DFT results

Compound, System, Method, Remark, Result
Cl-covered Ge(001)-2×1, "reaction GeCl2(g) + Cl* → GeCl3* (insertion in a surface bond) at a surface Ge atom, 2.56 nm² cell", rev-vdW-DF2//r2SCAN+rVV10, not checked against measurements, activation barrier (from the adsorbed state) 0.53 eV; transition-state energy (relative to the separated reactants) 0.24 eV; reverse barrier 0.72 eV; overall barrier (largest rise from any state to a later one) 0.53 eV
"Si(100)-(2×1), with one H on each dimer atom", "etch step H(g) → H (on the site's neighbour Si), with the surface's Si-Si parted (the first reaction of H• near the Si-Si back bond of (*Si)2(*SiH)SiH; biaxially strained by -2%), 1.14 nm² cell", r2SCAN+rVV10, this method missed its lab check on barriers; another bond may react more easily; no saddle was found; semilocal DFT tends to lower or remove radicals' barriers, activation barrier (from the start of the path) 0.00 eV
α-quartz SiO2(0001) with a geminal silanol density of 9.7 nm⁻², "etch step (*O)2SiF2 + ClF3(g) → (*O)SiF3 + *OClF2 (ClF3 breaking the Si-O back bond), 1.44 nm² cell", RPBE//r2SCAN+rVV10, r2SCAN+rVV10 missed its lab check on barriers; a lower path may exist, activation barrier (from the adsorbed state) 2.18 eV; transition-state energy (relative to the separated reactants) 2.07 eV; reverse barrier 0.46 eV; overall barrier (largest rise from any state to a later one) 2.18 eV
(0001)-oriented β-Si3N4 capped with F and NH at respective areal densities of 6.0 and 6.0 per nm², "etch step (*N)SiF3 + H2O(g) → *NH + SiF3(OH)(g) (H2O breaking the last Si-N back bond; once the site has reacted with 2 HF), 1.50 nm² cell", HSE06-D3(BJ)//r2SCAN+rVV10, r2SCAN+rVV10 missed its lab check on barriers, activation barrier (from the adsorbed state) 1.52 eV; transition-state energy (relative to the separated reactants) 1.07 eV; reverse barrier (from the adsorbed products) 1.78 eV